Simulation summary

With a hydrogen-like model (on r²SCAN's band mass), we obtain for a Na<sub>i</sub> center in orthorhombic Ru<sub>2</sub>Si<sub>3</sub> (remark: a hydrogen-like estimate) a defect's donor level, below the conduction-band bottom of 0.00 eV and a defect's deepest level, from the nearer band edge of 0.00 eV.
Calculations on a Na<sub>In</sub> center in In<sub>6</sub>MoO<sub>12</sub> [R-3] with r²SCAN, against HSE06's band edges yield a defect's donor level, below the conduction-band bottom of 2.16 eV, a defect's acceptor level, above the valence-band top of 1.51 eV and a defect's deepest level, from the nearer band edge of 1.51 eV.
With r²SCAN, against HSE06's band edges, we obtain for vanadium incorporated on the titanium sublattice in orthorhombic CaO<sub>3</sub>Ti a defect's donor level, below the conduction-band bottom of 1.24 eV, a defect's acceptor level, above the valence-band top of 3.08 eV and a defect's deepest level, from the nearer band edge of 1.24 eV.
Calculations on a Ni<sub>i</sub> center in ordered Bi<sub>2</sub>Te<sub>1.5</sub>Se<sub>1.5</sub> [R3m] with r²SCAN+rVV10, against HSE06's band edges yield a defect's donor level, below the conduction-band bottom of 0.02 eV and a defect's deepest level, from the nearer band edge of 0.31 eV.